[PBEsol] O5 Si1 W1 (I4mm, #107), 20 GPa (remark: doubtful): shortest Si nearest-neighbour distance = 1.635 angstrom
[PBE] IrPtGeSi (Pm): shortest Si nearest-neighbour distance = 2.401 angstrom, longest center-to-vertex distance in the Si coordination polyhedron = 2.915 angstrom
[LDA] ordered Ge₀.₇₅Si₀.₂₅ (C2/m, #12): shortest Si nearest-neighbour distance = 2.367 angstrom, longest center-to-vertex distance in the Si coordination polyhedron = 2.397 angstrom
[r²SCAN] Ge1 Si11 (Cm, #8): shortest Si nearest-neighbour distance = 2.344 angstrom, longest center-to-vertex distance in the Si coordination polyhedron = 2.405 angstrom
[PBE] Pt4SiGe3 (Pm): shortest Si nearest-neighbour distance = 2.376 angstrom, longest center-to-vertex distance in the Si coordination polyhedron = 2.555 angstrom
[PBEsol] ordered Sn₀.₂₅Ge₀.₅Si₀.₂₅O₂ (Pm, #6): shortest Si nearest-neighbour distance = 1.770 angstrom, longest center-to-vertex distance in the Si coordination polyhedron = 1.863 angstrom